Li3ClI2 (Imm2) by PBEsol => theoretical band gap 4.06 eV